Calculated properties

We ran HSE06-D3(BJ)//r2SCAN+rVV10 on the reaction O-TaCl2(OH)2* + H2O → O-TaCl(OH)3* + HCl (co-reactant's ligand exchange; following O-H* + TaCl5 → O-TaCl4* + HCl and then O-TaCl4* + H2O → O-TaCl3(OH)* + HCl and then O-TaCl3(OH)* + H2O → O-TaCl2(OH)2* + HCl; the grafted Ta is bonded to one O and one OH of the surface) on (101) surface of α-cristobalite SiO2 with 4.9 Q³ silanols per nm² (1.63 nm² supercell) (remark: the saddle may be that of another motion) and found that its calculated energy gap of the thin slab including surface states at the reaction's saddle point is 5.68 eV.